DFT results

r²SCAN+rVV10 gives Hg3CdH4 in Immm a unscreened plasma energy of free electrons of 3.49 eV, a least unscreened plasma energy over polarisations of 0.35 eV, a lowest plasmon of 5.73 eV, a sunlight absorbed by an opaque piece of 53 %, a daylight through a 10 nm film of 46 % and a width of hyperbolic range of 0.90 eV.
r2SCAN meta-GGA predicts that Ti2Pd2Sn in R-3m has a unscreened plasma energy of free electrons of 2.82 eV, a least unscreened plasma energy over polarisations of 2.33 eV, a lowest plasmon of 13.56 eV, a sunlight absorbed by an opaque piece of 46 %, a daylight through a 10 nm film of 19 % and a width of hyperbolic range of 0.00 eV.
r2SCAN meta-GGA predicts that HoNiSb2 in P4/nmm has a unscreened plasma energy of free electrons of 4.36 eV, a least unscreened plasma energy over polarisations of 2.65 eV, a lowest plasmon of 16.35 eV, a plasmonic quality −ε1/ε2 at 633 nm of 0.28, a sunlight absorbed by an opaque piece of 39 % and a daylight through a 10 nm film of 37 %.
r2SCAN meta-GGA predicts that NiRhSn4 in P4/mmm has a unscreened plasma energy of free electrons of 5.29 eV, a least unscreened plasma energy over polarisations of 4.67 eV, a lowest plasmon of 14.89 eV, a sunlight absorbed by an opaque piece of 40 %, a daylight through a 10 nm film of 18 % and a width of hyperbolic range of 0.00 eV.
r2SCAN meta-GGA gives YAg2In in P63/mmc a unscreened plasma energy of free electrons of 4.54 eV, a least unscreened plasma energy over polarisations of 3.91 eV, a lowest plasmon of 11.14 eV, a sunlight absorbed by an opaque piece of 42 %, a daylight through a 10 nm film of 30 % and a width of hyperbolic range of 0.00 eV.
r2SCAN meta-GGA predicts that Sr2CuZn7 in P-4m2 has a unscreened plasma energy of free electrons of 5.48 eV, a least unscreened plasma energy over polarisations of 4.80 eV, a lowest plasmon of 10.72 eV, a plasmonic quality −ε1/ε2 at 633 nm of 1.1, a sunlight absorbed by an opaque piece of 26 % and a daylight through a 10 nm film of 30 %.
r2SCAN meta-GGA gives CaCu2ZnSi in Imm2 a unscreened plasma energy of free electrons of 5.72 eV, a least unscreened plasma energy over polarisations of 4.81 eV, a lowest plasmon of 13.88 eV, a plasmonic quality −ε1/ε2 at 633 nm of 0.21, a sunlight absorbed by an opaque piece of 38 % and a daylight through a 10 nm film of 25 %.
r2SCAN meta-GGA predicts that Ca3Ag5Ga6 in Immm has a unscreened plasma energy of free electrons of 4.42 eV, a least unscreened plasma energy over polarisations of 3.36 eV, a lowest plasmon of 11.89 eV, a plasmonic quality −ε1/ε2 at 633 nm of 0.68, a sunlight absorbed by an opaque piece of 30 % and a daylight through a 10 nm film of 24 %.
r2SCAN meta-GGA predicts that LaAu2Si in Cmcm has a unscreened plasma energy of free electrons of 3.86 eV, a least unscreened plasma energy over polarisations of 3.39 eV, a lowest plasmon of 12.99 eV, a sunlight absorbed by an opaque piece of 45 %, a daylight through a 10 nm film of 21 % and a width of hyperbolic range of 0.00 eV.
r2SCAN meta-GGA predicts that Pt6AuAl in P4/mmm has a unscreened plasma energy of free electrons of 5.77 eV, a least unscreened plasma energy over polarisations of 5.36 eV, a plasmonic quality −ε1/ε2 at 633 nm of 0.43, a sunlight absorbed by an opaque piece of 30 %, a daylight through a 10 nm film of 20 % and a width of hyperbolic range of 0.00 eV.
r2SCAN meta-GGA predicts that YNi6As4 in P-6m2 has a unscreened plasma energy of free electrons of 3.38 eV, a least unscreened plasma energy over polarisations of 2.98 eV, a lowest plasmon of 19.33 eV, a sunlight absorbed by an opaque piece of 46 %, a daylight through a 10 nm film of 31 % and a width of hyperbolic range of 0.00 eV.
r2SCAN meta-GGA predicts that Mg2ZrNi in P4mm has a unscreened plasma energy of free electrons of 4.74 eV, a least unscreened plasma energy over polarisations of 4.08 eV, a lowest plasmon of 13.06 eV, a sunlight absorbed by an opaque piece of 41 %, a daylight through a 10 nm film of 26 % and a width of hyperbolic range of 0.00 eV.
r2SCAN meta-GGA predicts that Sc2MoIr5B2 in P4/mbm has a unscreened plasma energy of free electrons of 4.04 eV, a least unscreened plasma energy over polarisations of 2.08 eV, a lowest plasmon of 16.95 eV, a sunlight absorbed by an opaque piece of 44 %, a daylight through a 10 nm film of 16 % and a width of hyperbolic range of 0.29 eV.
r2SCAN meta-GGA predicts that MgAg8Sn2 in Immm has a unscreened plasma energy of free electrons of 6.37 eV, a least unscreened plasma energy over polarisations of 5.88 eV, a lowest plasmon of 8.97 eV, a plasmonic quality −ε1/ε2 at 633 nm of 1.9, a sunlight absorbed by an opaque piece of 19 % and a daylight through a 10 nm film of 34 %.
r2SCAN meta-GGA gives Sc2HfNb3N6 in C2/m a unscreened plasma energy of free electrons of 5.01 eV, a least unscreened plasma energy over polarisations of 3.31 eV, a lowest plasmon of 15.40 eV, a plasmonic quality −ε1/ε2 at 633 nm of 0.53, a sunlight absorbed by an opaque piece of 33 % and a daylight through a 10 nm film of 29 %.
r2SCAN meta-GGA predicts that ZrCu4Ag in F-43m has a unscreened plasma energy of free electrons of 4.06 eV, a lowest plasmon of 10.12 eV, a plasmonic quality −ε1/ε2 at 633 nm of 0.13, a sunlight absorbed by an opaque piece of 39 %, a daylight through a 10 nm film of 24 % and a mean interband ε2 from 800 to 2500 nm of 44.
r2SCAN meta-GGA gives Y3Ag2Sn4 in C2/m a unscreened plasma energy of free electrons of 3.01 eV, a least unscreened plasma energy over polarisations of 2.44 eV, a lowest plasmon of 13.06 eV, a sunlight absorbed by an opaque piece of 48 %, a daylight through a 10 nm film of 22 % and a width of hyperbolic range of 0.00 eV.
r2SCAN meta-GGA gives Ba2RhPt3Ge4 in P-4m2 a unscreened plasma energy of free electrons of 4.10 eV, a least unscreened plasma energy over polarisations of 2.33 eV, a lowest plasmon of 12.48 eV, a plasmonic quality −ε1/ε2 at 633 nm of 0.59, a sunlight absorbed by an opaque piece of 41 % and a daylight through a 10 nm film of 38 %.
r2SCAN meta-GGA predicts that Mo12NiAl3 in Pmmm has a unscreened plasma energy of free electrons of 2.82 eV, a least unscreened plasma energy over polarisations of 1.89 eV, a lowest plasmon of 22.42 eV, a sunlight absorbed by an opaque piece of 36 %, a daylight through a 10 nm film of 13 % and a width of hyperbolic range of 0.00 eV.
r2SCAN meta-GGA gives MgZnGe in P4/nmm a unscreened plasma energy of free electrons of 4.21 eV, a least unscreened plasma energy over polarisations of 3.24 eV, a lowest plasmon of 14.36 eV, a sunlight absorbed by an opaque piece of 49 %, a daylight through a 10 nm film of 14 % and a width of hyperbolic range of 0.00 eV.
r2SCAN meta-GGA gives Rh3SnB in I4/mcm a unscreened plasma energy of free electrons of 2.24 eV, a least unscreened plasma energy over polarisations of 1.70 eV, a lowest plasmon of 15.61 eV, a sunlight absorbed by an opaque piece of 47 %, a daylight through a 10 nm film of 25 % and a width of hyperbolic range of 0.00 eV.
r2SCAN meta-GGA gives LaIn2Al in P4/mmm a unscreened plasma energy of free electrons of 5.84 eV, a least unscreened plasma energy over polarisations of 5.57 eV, a lowest plasmon of 12.24 eV, a plasmonic quality −ε1/ε2 at 633 nm of 0.72, a sunlight absorbed by an opaque piece of 29 % and a daylight through a 10 nm film of 18 %.
r2SCAN meta-GGA gives MgRhAg in P3m1 a unscreened plasma energy of free electrons of 4.36 eV, a least unscreened plasma energy over polarisations of 4.07 eV, a plasmonic quality −ε1/ε2 at 633 nm of 0.16, a sunlight absorbed by an opaque piece of 41 %, a daylight through a 10 nm film of 25 % and a width of hyperbolic range of 0.00 eV.
r2SCAN meta-GGA gives LaMg4Ir2 in P42/mnm a unscreened plasma energy of free electrons of 3.72 eV, a least unscreened plasma energy over polarisations of 3.40 eV, a lowest plasmon of 10.96 eV, a plasmonic quality −ε1/ε2 at 633 nm of 0.26, a sunlight absorbed by an opaque piece of 38 % and a daylight through a 10 nm film of 24 %.